Computed values

r2SCAN predicts that a neutral Mo vacancy (site 2 of 2) in monoclinic Mo3W2 in C2/m (supercell of 25 atoms) has a density of states within about 0.4 eV of the Fermi level of 0.531 states/eV per atom.

PBE predicts that the rhombohedral TiHfSi2 (11-20) surface in R-3m (3.8 Å thick) has a work function of 4.4 eV.

PET-OMat-S (machine-learned potential) gives a substitutional Ba impurity at the Sr site in orthorhombic SrB4S7 in Pmn21 (1-in-4 replacement) a substitution energy of -0.2 eV.

PBEsol predicts that neutral antisite Te on the Pd sublattice in 1T-palladium ditelluride (in the palladium-rich limit, using a cell of 27 atoms) has a formation energy of 2.3 eV.

LDA predicts that the L12 Ni3Pt (1 1 1) surface (6.3 Å thick) (remark: doubtful) has a magnetic moment of 0.6 μB per atom.

PBE+D3(BJ) gives a sheet of Hg2SiO4 in Fddd (2 layers) a computed smallest direct gap of 2.986 eV.

MACE-MPA-0+D3(BJ) (machine-learned potential) gives In5P4As in I-4m2 an elastic constant C44 of 37.72 GPa, a Poisson's ratio (Hill average) of 0.330, a Vickers hardness (empirical estimate) of 4.026 GPa, a longitudinal speed of sound in a polycrystal of 4.656 km/s, a transverse speed of sound in a polycrystal of 2.344 km/s and an elastic Debye temperature of 262.7 K.

PBE+D2 gives a neutral S vacancy in hexagonal MoSSe in P-6m2 (vs. pure elements, 24 atoms/cell) (remark: doubtful: it includes the strain energy of another functional's geometry) a formation energy of 3.3 eV.